| crystal | symmetry | system | functional | remark | result |
|---|---|---|---|---|---|
| gaseous Si(OH)(OEt)3 | - | name: triethoxy(hydroxy)silane | ωB97M-V//ωB97X-D3(BJ) | not checked against measurements | vertical ionization potential 10.15 eV; adiabatic ionisation energy 9.42 eV |
| a-InGaZnO₄ obtained at a quenching rate of 270 K ps⁻¹ | - | O vacancy holding one H (charge 0; as H on metal; the missing O was bonded to 1 In, 1 Ga and 2 Zn; nearest metals Ga at 1.9 Å, Zn at 2.4 Å, Zn at 2.5 Å, In at 2.9 Å and Ga at 3.4 Å) | DFT (r2SCAN) | not checked against measurements; a learned potential made the glass; this form is never the stable one in HSE06 | root-mean-square width of the entire electron spin resonance spectrum arising from indium, gallium and hydrogen hyperfine interactions 638.2 mT; rms width of the whole ESR spectrum from In, Ga and H hyperfine coupling with the dominant nucleus omitted 9.4 mT; spin participation number divided by the number of atoms in the cell (N ≈ 170) 0.029 |
| a-SiO₂ with a surface OH coverage of 4.1 per nm² | - | reaction O-H* + MoO2Cl2 → O-MoO2Cl* + HCl at a full inhibitor layer of (3-aminopropyl)triethoxysilane (bound by APTES + H* → SiC7H18NO2* + C2H6O; 1.4 per nm²), 1.45 nm² cell | optB88-vdW//r2SCAN+rVV10 | not checked against measurements; one patch of a glass that a learned potential made; the separated products may be too high; the slab has a lower form | overall energy change of reaction from isolated reactants to isolated products -0.07 eV |
| CaTiO₃-based perovskite alloy with 3 La on the Ca sublattice and 3 Al on the Ti sublattice per 8 formula units | - | one quasi-random cell, stress-free, space group P1, pseudocubic axes a ≤ b ≤ c | DFT (PBEsol) | not checked against measurements; the perovskite cell's tilts and polarity may come from its cation order; the cell is polar, so this may be a frozen ferroelectric's response; includes local shifts around the defects | P_ion (formal charges) 5.5 μC/cm² |
| interstitial H in amorphous In-Zn oxide (In:Zn = 5:1) | - | mean over samples | HSE06 (relaxed in HSE06) + transition-state theory with r2SCAN prefactors | a learned potential made the glass; the activation energy is too high, to judge by measurements | log10(D [cm²/s]) (q = +1, T = 100 °C) -17.4; log10(D [cm²/s]) (q = +1, T = 200 °C) -14.1; log10(D [cm²/s]) (q = +1, T = 300 °C) -11.9; log10(D [cm²/s]) (q = +1, T = 400 °C) -10.4 |
| Al(CH₃)ClI* dissociation into AlClI* and CH₃* on the Al-terminated θ-CuAl₂(001) surface | - | - | rev-vdW-DF2 | this method missed its lab check | forward activation barrier from the adsorbed reactant 0.72 eV; transition-state energy relative to the gas-phase reactant -1.09 eV |
| gas-phase abstraction Ir(EtCp)(cod) + H → Ir(cyclo[C(CH2CH2)CHCHCHCH])(cod) + H2 | - | cod: 1,5-cyclooctadiene | ωB97M-V//ωB97X-D3(BJ) | this method missed its lab check on activation energies | doublet TS enthalpy relative to isolated reactants (T = 298 K) 36.9 kJ/mol |
| TiNBr₃(ads) → TiNBr₂(ads) + Br(ads) on TiN(100) with mixed N/Ti termination | - | - | rev-vdW-DF2 | - | breaking Ti-Br bond distance at the TS 3.92 angstrom; magnitude of the imaginary vibrational wavenumber at the saddle point, slab kept rigid 21 1/cm; q_Bader(ads) at the TS -1.29 e; ΔZPE‡ (forward) -0.01 eV |
| ordered Hf₀.₅Zr₀.₅O₂ | Cmmm | interstitial arsenic atom (Asᵢ) | DD-RSH-CAM | a lower state may be missing; this method missed its lab check | (1−/3−) transition level above the valence band 4.77 eV; (1−/3−) transition level below the conduction band 1.68 eV |
| reaction Mo((CH3)3CN)2(N(CH3)2)2* → Mo(CH3C(CH2)(CH3)N)((CH3)3CN)(N(CH3)2)2* + H* on Mo(110) precovered with 4.6 H per nm² | - | 1.75 nm² cell | harmonic transition-state theory on RPBE//rev-vdW-DF2 | may be too fast, as any rise to the separated fragments isn't counted | log10 k_fwd (s⁻¹) at 200 °C 3.8; log10 k_fwd (s⁻¹) at 300 °C 5.4; log10 k_fwd (s⁻¹) at 400 °C 6.4; common logarithm of the reaction probability per surface collision from the gas phase at 300 °C, layer blocking not included -15.6 |
| bulk SiGe (F-43m) in which Ga substitutes for 6.25% of the Ge (N_Ga = 1.5×10²¹ cm⁻³) | - | ordered alloy, periodic array of neutral dopants, at the undoped r2SCAN lattice, no spin-orbit coupling | LAK on r2SCAN geometries | not checked against measurements | ΔE_VBM (doped minus undoped, host cores aligned) 0.187 eV; unfolded weight at the valence band edge Ev 96 %; Ga contribution to the valence band maximum 6.1 %; dopant-induced CB edge shift (host-core reference) 0.111 eV; unfolded spectral weight of the conduction band minimum 99 %; CBM weight on Ga 2.3 % |
| reaction Ru(EtCp)(dmpd)* → Ru(CH3C(CH)CHC(CH2)CH3)(EtCp)* + H* on Ru(0001) precovered with 0.6 dmpd per nm² | - | 1.59 nm² cell, dmpd: 2,4-dimethylpentadienyl | harmonic transition-state theory on optB88-vdW//rev-vdW-DF2 | the same calculation in rev-vdW-DF2 missed its lab check on clean surfaces' barriers; any barrier to entering the layer is left out; may be too fast, as any rise to the separated fragments isn't counted | common logarithm of the reaction probability per surface collision from the gas phase at 300 °C, layer blocking not included 0.0 |
| reaction WF(OH)(g) → W(OH)(g) + F(g) | - | - | CCSD(T)//ωB97X-D3(BJ) | not checked against measurements; a ground state's spin is unsure | D_0 6.28 eV |
| the gas-phase dissociation LaCl3(AsH3)⁺ → LaCl2(AsH3)⁺ + Cl | - | - | ωB97M-V//ωB97X-D3(BJ) | not checked against measurements | dissociation energy (T = 0 K) 1.63 eV |
| formation of SiHN(C(CH₃)(NCH(CH₃)₂))(CH(CH₃)₂)* and H* from SiH₂N(C(CH₃)(NCH(CH₃)₂))(CH(CH₃)₂)* on the NiSi(111) surface terminated by Ni and Si atoms | - | - | r2SCAN+rVV10//rev-vdW-DF2 | the same calculation in rev-vdW-DF2 missed its lab check; the surface itself rearranges | forward activation barrier from the adsorbed reactant 0.02 eV |
| polar o-ZrO₂ with 3.12% of the cations replaced by Ti | - | stress-free, one quasi-random Zr31TiO64 cell, uniform polarization reversal through the tetragonal structure | DFT-LDA | the same calculation in r2SCAN+rVV10 missed its lab check; real films switch at far lower fields | Ec,int from the path's maximum slope, forward direction 10.6 MV/cm; intrinsic coercive field for backward switching, from the steepest slope of the energy path 10.5 MV/cm |